Calculated properties

Within r2SCAN+SOC, the (001) surface of PtSbTe [P213] (6.5 Å film) (remark: doubtful: the cells may differ in a second way, such as a distortion that only some of them made, so their differences needn't come from the stated change) is found to have a density of states within about 0.2 eV of the Fermi level of 0.818 states/eV per atom.